Calculated properties

Within DFT-HSE06, an O vacancy with added N near the interface of amorphous HfO2 on amorphous In2O3 (5.4 Å into the amorphous HfO2 from interface 1) (remark: one site in one model; includes a wider rearrangement of the stack; this method missed its lab check) is found to have a trap energy E_T − E_V for the +3/+1 transition, with respect to the a-In2O3 valence band of 1.54 eV and a trap energy E_T − E_V for the +1/-1 transition, with respect to the a-In2O3 valence band of 1.88 eV.